DFT results

amorphous SiO₂ with 4.1×10¹⁴ OH/cm², reaction O-H* + MoCl5 → O-MoCl4* + HCl at a full inhibitor layer of butyltrihydroxysilane (bound by Si(nBu)(OH)3 + H* → SiC4H11O2* + H2O; 2.8 per nm²), cell footprint 1.45 nm², gas pressure set to 10 Pa; transition-state theory on rev-vdW-DF2//r2SCAN+rVV10 (remark: not checked against measurements; one patch of a glass that a learned potential made; the slab has a lower form; with estimated vibrations); common logarithm of the forward reaction rate coefficient (per second, from the adsorbed state) at 400 °C: 0.0
the gas-phase dissociative ionization e⁻ + SeMeBr → SeBr + CH3⁺ + 2 e⁻; PBE0-D3(BJ)//ωB97X-D3(BJ) (remark: not checked against measurements); 0 K thermochemical threshold energy: 12.52 eV
polar orthorhombic HfO₂ (space group 29) with a cation-site Ti fraction of 3.12%, zero stress, single Hf₃₁TiO₆₄ SQS, homogeneous polarization switching via the tetragonal phase; r2SCAN (remark: the same calculation in r2SCAN+rVV10 missed its lab check; real films switch at far lower fields); intrinsic coercive field from the maximum slope of the switching path, forward: 17.7 MV/cm; backward-switching intrinsic Ec, from the steepest gradient of the energy–polarization path: 17.8 MV/cm
YCoGa5 [P4/mmm], r2SCAN structure; r2SCAN+SOC; average Fermi velocity: 7.71 ×10⁵ m/s
reaction AsFBr(g) → AsBr(g) + F(g); CCSD(T)//ωB97X-D3(BJ) (remark: not checked against measurements); ΔE_diss(0 K): 4.28 eV
gaseous SiFI, name: fluoroiodosilylene; B2GP-PLYP-D3(BJ)//ωB97X-D3(BJ) (remark: not checked against measurements); E(neutral) − E(anion) with both at the neutral equilibrium geometry: 0.87 eV; adiabatic electron affinity (EA_a): 1.14 eV; VDE of the anion: 1.29 eV
diamond cubic Si [Fd-3m], interstitial As, net spin 0 μB at charge +3 and 1 μB at charge +2; r2SCAN (remark: the same atoms are lower as another defect; it has rearranged away from the named sites; one charge is never the lowest (negative U); one vibration describes it poorly; from an extrapolated curve; such values missed their lab check); Huang–Rhys factor in charge state +3, starting from the geometry of charge state +2: 35
elementary step SiCl₄* + * → SiCl₃* + Cl* on NiSi₂(111) with Si termination; optB88-vdW//rev-vdW-DF2 (remark: not checked against measurements); ΔE_rxn (species adsorbed separately): -1.07 eV
bixbyite In2O3 [Ia-3], interstitial O, charge +1, spin 1/2, about C1 symmetry, nucleus: In with 6 O at 2.08 to 2.26 Å, 2.18 Å from the atom with the most spin; HSE06 (remark: the isotropic part lacks core polarization); A_iso(¹¹⁵In): -37.0 MHz; axial component of the ¹¹⁵In hyperfine tensor, (A∥ − a_iso)/2: -1.02 MHz
molybdenum (110) surface with half a monolayer of oxygen adsorbed in three-fold hollows in a (2×1) pattern, reaction HfCl4 → HfCl3* + Cl* (dissociative adsorption), lateral cell area of 1.12 nm²; r2SCAN+rVV10 (remark: other bonds change too); TS bond length of the Hf–Cl bond that is cleaved: 2.40 Å; lower bound on the imaginary frequency of the transition state: 30 cm⁻¹
zinc blende aluminium arsenide, (v(Al) + Si(Al)) complex, at the lowest point of the migration energy curve; PBEsol (remark: not checked against measurements); defect relaxation volume in charge state -2 at EF = E_VBM: -20.5 Å³; relaxation volume in charge state -2 with the Fermi level at the conduction band minimum: -13.0 Å³
TaN [P-6m2], free-standing 0.46 nm diameter [10-10] nanowire, 8 atoms per repeat, as Ta4N4; PBEsol on rescaled r2SCAN geometries (remark: this method missed its lab check on elements' work functions; partly reconstructed from the ideal cut; counted from a Fermi level inside its gap); WF: 4.06 eV
gaseous GaMe2(CH2Ph), name: (benzyl)dimethylgallium; binary-encounter-Bethe (BEB) theory on Hartree-Fock orbitals with an ωB97M-V threshold (remark: not checked against measurements); Maxwellian electron-impact ionization rate coefficient at Te = 2 eV: 9e-16 m³/s; Maxwellian electron-impact ionization rate coefficient at Te = 3 eV: 6e-15 m³/s; Maxwellian electron-impact ionization rate coefficient at Te = 5 eV: 3.4e-14 m³/s; Maxwellian electron-impact ionization rate coefficient at Te = 10 eV: 1.7e-13 m³/s
Ru-substituting Mn at the [001] symmetric tilt Σ5 (310) grain boundary in CsCl-type RuAl, A = 0.84 nm² per solute; PBEsol (remark: not checked against measurements); lowest segregation energy, referenced to a substitutional site in bulk RuAl (negative values favour segregation): -0.31 eV
initially unpassivated ruthenium (0001) surface with fluorine adsorbed to an areal density of 11.9 atoms/nm², reaction HF(g) → F(surface) + 1/2 H2(g), A = 0.76 nm² per surface cell; RPBE//r2SCAN+rVV10 (remark: r2SCAN+rVV10 missed its lab check); mean energy of reaction for building up this coverage from zero: 0.16 eV
3C-SiC:Ga (F-43m, [Ga] = 3.0×10²¹ cm⁻³, 6.25% of Si sites), periodic dopants in charge state q = 0, undoped lattice parameters from r2SCAN, w/o SOC; TASK on r2SCAN geometries (remark: not checked against measurements); number of free holes per dopant atom: 1
atomic F adsorbed on bare zinc-blende ZnS(110), coverage of 0.82 nm⁻²; RPBE-D3//r2SCAN+rVV10 (remark: the same calculation in r2SCAN+rVV10 missed its lab check; a bond of the surface opens); adsorption energy (negative if bound): -2.57 eV; adsorption energy per half F₂ molecule consumed, free F₂ as reference: -1.59 eV
(112̄0) 180° domain wall in wurtzite CdS, (11-20) armchair IDB, εxx = εyy = -3% with z ∥ c; HSE06 on r2SCAN+rVV10 geometries (remark: not checked against measurements; small changes of the gap are unreliable); theoretical energy band gap (of a single domain, on the supercell's k-mesh): 2.11 eV; theoretical energy band gap (with the walls, on the supercell's k-mesh): 2.15 eV; valence band maximum relative to that of a single domain: 0.02 eV; CBO relative to a single domain: 0.06 eV
4H-carborundum [No. 186], (v(C) + Si(C)) complex, 4H polytype, charge 0, on the C site with 4 Si at 1.89 Å and the C site with 4 Si at 1.88 to 1.90 Å, atom: Si with 3 C at 1.87 to 1.97 Å, 1.9 Å from the defect; r2SCAN (remark: leaves out electrons in basins with no nucleus); ground-state q_Bader(Si): 2.00 e; Bader charge difference Δq of Si (defective minus pristine crystal): -0.73 e
a-InGaZnO (In:Ga:Zn = 3:1:1), In atom (with a share of the trapped electrons; neighbours O at 2.08, 2.16 and 2.18 Å; nearest metal Ga at 2.69 Å; 3.93 Å from the defect) at interstitial H (charge -1; as a hydroxyl; nearest metals In at 2.4 Å, In at 2.5 Å, In at 2.9 Å, Ga at 2.9 Å and Ga at 3.3 Å); HSE06 on r2SCAN geometries (remark: such values missed their lab check, which had only other elements; a learned potential made the glass; metals trap two of the electrons, and in HSE06 such forms are almost never as stable as charge +1); indium-115 quadrupolar coupling C_Q: -304 MHz; quadrupolar asymmetry parameter ηQ: 0.73
boron nitride [No. 216], point defect As(N), electrically neutral; HSE06; diagonal element of the isotropic on-site force-constant matrix of As: 51.9 eV/Å²
otherwise clean Ge(001)-(2×1) surface, reaction SiH2CH3* → SiH2* + CH3* (decomposition of an adsorbed fragment; the group's CH3 moves to a surface Ge atom that is two bonds from its site, and its Si atom bonds to a surface Ge atom that is two bonds from its site) at the two atoms of one dimer (Ge-SiH2CH3 and Ge-H), lateral cell area of 2.56 nm²; r2SCAN+rVV10 (remark: a state with two lone dangling bonds may have a lower, spin-polarized form); interatomic distance of the newly created C-Ge bond in the reaction product: 1.97 Å; interatomic distance of the newly created Si-Ge bond in the reaction product: 2.46 Å
SnO2 (P42/mnm) with Cl on 3.12% of the O sites (1.7×10²¹ cm⁻³), periodic array of neutral dopants, at the undoped r2SCAN lattice, site symmetry mm2; r2SCAN (remark: not checked against measurements; another form is close in energy, and other methods may prefer it); (EF − E_CBM)_SOC − (EF − E_CBM)_noSOC for the rigid-band pristine host with the same number of electrons: -0.001 eV
gaseous SeH(tBu), name: (tert-butyl)hydridoselenium; binary-encounter-Bethe (BEB) theory on Hartree-Fock orbitals with an ωB97M-V threshold (remark: not checked against measurements); total ionization cross section at an incident electron energy of 70 eV: 15.2 Å²; total ionization cross section at an incident electron energy of 100 eV: 14.5 Å²; total ionization cross section at an incident electron energy of 200 eV: 11.2 Å²; total ionization cross section at an incident electron energy of 500 eV: 6.45 Å²; total ionization cross section at an incident electron energy of 1000 eV: 3.87 Å²
ZrSiO4 [I41/amd], N on O's site, charge -1; r2SCAN (remark: such values missed their lab check; the frozen core may make Si's shifts 10 to 20% too large); initial-state shift in Si 2p core-electron binding energy (ΔCEBE) from its perfect-crystal value, for a single atom 1.7 Å from the defect center: -0.93 eV; initial-state shift in Si 2p core-electron binding energy (ΔCEBE) from its perfect-crystal value, for a single atom 3.3 Å from the defect center: -0.29 eV
NH adlayer on Si-terminated C54-TiSi₂(111), lateral cell area: 1.36 nm²; RPBE//rev-vdW-DF2 (remark: not checked against measurements); mean reaction energy per adsorbate for forming the adlayer from NH₃(g) and H₂(g), at 0.7 nm⁻²: 0.02 eV
aqueous-phase C₄H₅O₆⁻, singlet, protonated at alcohol O ×2 and carboxyl O; ligand, in any protonation state: L-tartrate; B3LYP-D4/C-PCM with no outer waters; highest normal-mode frequency (harmonic): 3744 cm⁻¹
interstitial H in amorphous In-Ga oxide (In:Ga = 1:5), charge -1, with H bonded to Ga at 1.66 Å, In at 2.29 Å, and 2.43 Å from the nearest O; r2SCAN (remark: a learned potential made the glass; this method's wavenumbers just missed their lab check); highest H vibrational frequency in the harmonic approximation: 1538 cm⁻¹; QB(H): -0.49 e
gas-phase reaction GeCl2 → GeCl + Cl; ωB97M-V//PBE0-D3(BJ); bond dissociation enthalpy (BDE) at 298 K: 395.5 kJ/mol; G(products) − G(reactants) at 298 K and 1 bar: 361 kJ/mol; G(products) − G(reactants) at 500 K and 1 bar: 337 kJ/mol; G(products) − G(reactants) at 700 K and 1 bar: 313 kJ/mol
a-InGaZnO (In:Ga:Zn = 1:1:2), In atom (bonded to 6 O; 2.91 Å from the defect) at interstitial H (charge +1; as a hydroxyl; nearest metals Ga at 2.4 Å, Zn at 2.5 Å, Zn at 2.6 Å, Zn at 2.8 Å and Ga at 2.9 Å); HSE06 on r2SCAN geometries (remark: such values missed their lab check, which had only other elements; a learned potential made the glass); indium-115 quadrupolar coupling C_Q: -223 MHz
body-centered cubic elemental tantalum, interstitial N diffusion, path: the lowest for long-range travel; RPBE; migration barrier Em: 1.39 eV
SiBrCl* dissociation to SiBr* + Cl* over Si-terminated TiSi(210) (lattice constants b < c < a); rev-vdW-DF2 (remark: not checked against measurements); ΔE_rxn (species adsorbed separately): 0.03 eV